Calculated properties

Calculations on zinc blende AlSb with Boltzmann equation in r2SCAN+rVV10 yield a r2SCAN BTE coherent share of κ_lat at 300 K of 1.00 %, an anisotropy factor κ_lat(max)/κ_lat(min) at T = 300 K from the BTE with the r2SCAN meta-GGA of 1.00, a 300 K lattice thermal conductivity (LTC) in the lowest-κ direction from r2SCAN Boltzmann transport calculations of 56.39 W/m-K, an average relative linewidth ⟨Γ/ω⟩ at 300 K from the r2SCAN phonon Boltzmann equation of 0.20 % and an average κ_lat (r2SCAN+vdW, 300 K) of 56.4 W/m-K. As measured, AlSb (F-43m) has a thermal conductivity of 0.59 W/(cm K), or 59 W/(m K) (298 K).
Calculations on NiO6TiTl2 (space group P21/c, No. 14) with r2SCANh yield a magnetic moment of 0.00 Bohr magnetons per atom.
With r2SCAN meta-GGA, we obtain for KBa11Ru3OsH24O3F (space group Pm) a bulk modulus K of 53 GPa.
With r2SCAN meta-GGA, we obtain for the (210) surface of Co2MnSn (space group Fm-3m) an E_surf of 1.87 J m⁻².